Computed values

Pd8Ga2Se in C2/m | DFT-r2SCAN | average Bader charge of Pd: -0.16 e | average Bader charge of Ga: 0.69 e | average Bader charge of Se: -0.13 e
Sr2LaNbO6 in P2_1/c | DFT-r2SCAN | mean Sr Bader volume: 16.9 Å3 | mean La Bader volume: 18.2 Å3 | mean Nb Bader volume: 9.0 Å3 | mean O Bader volume: 14.9 Å3